First-principles data

1. clean Cu(110) surface after addition of 8.4 N/nm², recoil ejection of N from the surface, kick along the outward normal to the N atom, which has 4 N-Cu bonds to the surface and is outermost, 0.72 nm² cell at 0 K, one trajectory after a recoil of 6.308 eV: r2SCAN molecular dynamics potential energy gained by the system at time 5.92 fs 0.97 eV, potential energy gained by the system at time 12.81 fs 2.87 eV, potential energy gained by the system at time 20.25 fs 4.23 eV, potential energy gained by the system at time 32.56 fs 4.81 eV, potential energy gained by the system at time 47.75 fs 5.16 eV, potential energy gained by the system at time 64.55 fs 5.47 eV